DFT results

K2Li2SnTe4, slab cut parallel to the (110) plane, around 9 Å in thickness, indices relative to the ordered structure's axes | HSE | computed smallest direct gap 2.233 eV
CdHg2Zn2Se5 in F222, As substituting for Se (next to 2 Hg and 2 Zn), 1 in 15 | PET-OMat-S (machine-learned potential) | substitution energy 1.26 eV
Ni6Ge2Si(10-10) slab in P-62m, hexagonal, 11.1-Å-thick slab | GGA-PBEsol | mean distance to the nearest neighbour 2.322 Å | distance between the film's outermost nuclei 9.411 Å | shortest distance between two atoms 2.263 Å
Ni3AlAg2Cu9 in Cm, monoclinic | HISS | computed band gap 0.00 eV
LaScNi10 in Pmmm, orthorhombic, neutral boron in an interstitial position, 24-site supercell, all Δμ = 0 relative to the elemental phases | r²SCAN | formation energy 0.58 eV
In2AlP3 in Cmc2_1, orthorhombic | HSE12 | computed smallest direct gap 2.377 eV
W10GeSi5 in C2, monoclinic, aluminum-on-silicon substitution (next to 2 Ge and 8 W), 1 of 10 replaced | r²SCAN | substitution energy 0.09 eV
Sc3Rh4Cu in R-3m, (10-10) surface, 3.8 Å film | PET-OMat-S (machine-learned potential) | surface energy 1.72 J/m2
CdBe3Te4 in I-42m | HSE | formation energy -0.47 eV/atom
CoPtZn2 in Fm-3m, Cu substituting for Zn, 1 in 16 | vdW-DF2 | density of states within about 0.4 eV of the Fermi level 0.672 states/eV per atom
Mn2Ga2Sn(10-10) slab in P-3m1, trigonal, 3.8-Å-thick slab | r²SCAN | net magnetic moment 1.56 μB/atom
Fr2Ni3Te4 in Fmmm, orthorhombic | HISS | mean electron effective mass 0.57 m_e
WO3 in R-3c | DD-r²SCANH | computed band gap 2.06 eV; vs experiment: WO3 (phase not stated): band gap 2.6 eV (direct)
PdCuSn4 in Fmmm, orthorhombic, neutral tin on the palladium site, 24 atoms per supercell | BEEF-vdW (remark: doubtful) | density of states within about 0.4 eV of the Fermi level 0.417 states/eV per atom
BeCdSe2 in P-4m2, tetragonal, neutral beryllium vacancy defect, 32-site supercell, all Δμ = 0 relative to the elemental phases | r²SCAN | formation energy 3.50 eV
Ta2Fe3Ga in P63/mmc, Pb substituting for Ga, 1 in 6 | r²SCAN | density of states within about 0.4 eV of the Fermi level 0.698 states/eV per atom | spin polarisation near the Fermi level 44.33 % | net spin moment of the cell 32.34 μB | largest spin moment on one atom 2.172 μB
MgCdS2 in Cm, monoclinic | HSE | volume 24.0 Å³/atom
SrLaAsS(11-20) slab in R3m, rhombohedral, 8.6-Å-thick slab | r²SCAN | electron affinity 2.52 eV
BaSrRu2O6(100) slab in I-42m, tetragonal, 8.3-Å-thick slab | HSE | ionization energy 5.08 eV
Sc3AgIn2 in P-3m1, trigonal, gold-on-silver substitution, 1 of 6 replaced | r²SCAN+SOC | density of states within about 0.4 eV of the Fermi level 0.730 states/eV per atom
MgCr6P4 in P-6m2, hexagonal, neutral chromium on the phosphorus site (6-fold site), 33-site supercell, all Δμ = 0 relative to the elemental phases | LDA (remark: doubtful: it includes the strain energy of another functional's geometry) | formation energy 3.41 eV
Hf2Pd3Ag in P4mm | GGA-PBEsol | formation energy -0.67 eV/atom
Ta5RhPt4 in P4/mmm, (101) surface, 11.1 Å film | r²SCAN | surface energy 2.87 J/m2
Pb3Sn3Se2Te4 in C2/m, monoclinic | GGA-PBEsol | bulk modulus 47 GPa